Calculated properties

Crystal  Space group  Theory  Remark  E_f [eV atom⁻¹]
W2Ti2S7Se  P3m1  DFT-r2SCAN  doubtful: it includes the strain energy of another functional's geometry  -1.07
KNa2H2F  No. 38  DFT-HSE06  doubtful: it includes the strain energy of another functional's geometry  -1.04
Mg2Cd2SeS3  No. 1  BLYP  -  -1.08
Ta4WMoRu2  No. 38  vdW-DF3-opt1  doubtful: it includes the strain energy of another functional's geometry  -0.32
MgCdGe2Bi2As2  No. 5  PET-OMat-S (machine-learned potential)  -  0.01
InNbO4  No. 65  SevenNet-l3i5+D3(BJ) (machine-learned potential)  -  -2.14
Cd2SrWO6  No. 12  AM05  -  -1.81
Li3PS4  No. 215  revTPSS  -  -1.00